Crystal, Case, Functional, Remark, "Initial mean ICOHP of intact O–Zr backbonds, surface O later bonded to 1 added H [eV]", "Average O-Zr back-bond ICOHP after surface modification (unbroken bonds, surface O with 1 added H) [eV]"
"fluorinated monoclinic-phase ZrO2(-111) in a rearranged configuration with surface fluorine, at an adsorbed HF loading of 0.8/nm²", surface unit cell of 1.33 nm², r2SCAN+rVV10, "a rebuilt layer, which a real surface needn't reach; from a provisional projection", -4.63, -3.05